Calculated properties

| Formula | Space group | System | Functional | Remark | Isotropic ¹⁷⁷Hf hyperfine coupling a [MHz] | Axial ¹⁷⁷Hf hyperfine coupling b (A∥ = a + 2b) [MHz] |
|---|---|---|---|---|---|---|
| HfO2 | Pca21 | Si on Hf's site next to interstitial O, charge -1, spin 1/2, about C1 symmetry, nucleus: Hf with 8 O at 2.12 to 2.44 Å, 2.26 Å from the atom with the most spin | PBEsol on HSE06 geometries | this charge is never the stable one; the electron may be partly the host's own; the isotropic part lacks core polarization | -13.4 | -0.64 |